Simulation summary

Formula; Symmetry; Theory; Remark; Result
cubic GaN(110)/YF₃(010) stack; -; r2SCAN+rVV10 with HSE06 band edges; -; "valence band offset (GaN relative to YF₃) 4.59 eV; conduction band offset (GaN relative to YF₃) -2.72 eV"
ZnO/Mg0.1875Cd0.0625Zn0.75O on ZnO(0001); -; HSE06 + spin-orbit coupling; this method failed a lab check: barrier for holes; valence band offset (ZnO relative to Mg₀.₁₈₇₅Cd₀.₀₆₂₅Zn₀.₇₅O) 0.156 eV
Lu on a-ZrO₂; -; DFT (r2SCAN); a learned potential made the glass; "work function of the separated electrode 3.15 eV; work of separation with slabs frozen at the interface geometry 5.14 J/m²"
RbY(SeO₃)₂; Pnma, orthorhombic; r2SCAN+rVV10; -; "G-modulus 19 GPa; Young's modulus 46 GPa"